Calculations on a neutral vacancy on the silicon sublattice (next to 1 Al and 3 Cd) in BaCdAlSi2 (space group P3m1) (30-site supercell, all Δμ = 0 relative to the elemental phases) with AM05 (remark: doubtful: it includes the strain energy of another functional's geometry) yield a defect formation energy of 0.39 eV. Calculations on a neutral gallium-on-arsenic antisite (site 2 of 2) in Al3Ga3As4Bi2 (space group Cm) (48-site supercell, all Δμ = 0 relative to the elemental phases) with r2SCAN+rVV10 (remark: doubtful: it includes the strain energy of another functional's geometry) yield a defect formation energy of 2.14 eV.